Computed values

## pristine Cu(111) compared to a-HfO2 with a surface OH density of 6.7 per nm², initial uptake of bis(cyclopentadienyl)dimethylhafnium after the inhibitor (dimethylamino)trimethylsilane (100 Pa; a full layer wherever it stays), P_prec = 10 Pa
transition-state theory on r²SCAN+rVV10 (no better than guessing on published processes) results
remark: this method missed its lab check on sticking probabilities; first steps on ideal surfaces, not a film's selectivity; one patch of a glass that a learned potential made; the limits are for a further step that takes 1 s or no time; this approach missed its lab check on selectivity; uptake on Cu(111) may be too high; uptake on HfO2 is rough
lower limit of log10 of the uptake rate on Cu(111) over that on HfO2 (150 °C): 16.4
lower limit of log10 of the uptake rate on Cu(111) over that on HfO2 (250 °C): 12.1
upper limit of log10 of the uptake rate on Cu(111) over that on HfO2 (150 °C): 21.1
upper limit of log10 of the uptake rate on Cu(111) over that on HfO2 (250 °C): 17.2